Calculated properties

Calculations on the (11-20) surface of In3As2Sb (P3m1) (8.8 Å film) with DFT-HSE06 yield an IP of 5.2 eV.
Calculations on the (11-20) FePd surface (R-3m) (5.4 Å film) with SevenNet-l3i5 (machine-learned potential) yield a surface energy per unit area of 1.6 J m-2.
Calculations on Te substituting for Se (site 2 of 7) in TiPt3SSe7 (Pm) (1 in 14) with DFT-r2SCAN (remark: doubtful: it includes the strain energy of another functional's geometry) yield an energy of substitution of 0.3 eV.
With MACE-MPA-0 (machine-learned potential), we obtain for a two-dimensional crystal of WMoSSe3 (Cm) (1 layer) (remark: doubtful: it includes the strain energy of another functional's geometry) a formation energy per atom of -0.7 eV/atom.
Calculations on a two-dimensional crystal of AuScSSe (P3m1) (1 layer) with vdW-DF-cx (remark: doubtful: it includes the strain energy of another functional's geometry) yield a formation energy per atom of -0.9 eV/atom.
Calculations on ordered ZnS0.5Te0.5 (P3m1) with DFT-r2SCAN (remark: doubtful) yield a static dielectric constant of 10.
Calculations on a two-dimensional crystal of PtTe (R-3m) (3 layers) with DFT-r2SCAN yield a vacuum work function of 4.7 eV.
With RPBE, we obtain for the Sn_As defect in B1 LaAs (25% Sn) (remark: doubtful) a density of states within about 0.4 eV of the Fermi energy of 0.423 states/eV per atom.
Calculations on the (1 1 1) Fe surface (Fm-3m) (5.9 Å film) with DFT-PBEsol (remark: doubtful) yield a vacuum work function of 5.3 eV. Experiment gives Fe (bcc, Im-3m) a work function of 4.81 eV (single crystal, (111) face, photoemission).
Calculations on the (0001) surface of HfNi3 (P63/mmc) (8.6 Å film) with DFT-PBEsol (remark: doubtful) yield a density of states within about 0.2 eV of the Fermi energy of 0.617 states/eV per atom.
With r2SCAN+rVV10, we obtain for the Cu_Cd defect in CdSiN2 (R3m) (1 in 7) a net magnetic moment of the simulation cell (spin only) of 1.073 μ_B and a largest atomic spin magnetic moment of 0.395 μ_B.
Calculations on Nb2SiN (Amm2) with optB88-vdW yield a theoretical bandgap energy of 0.0 eV.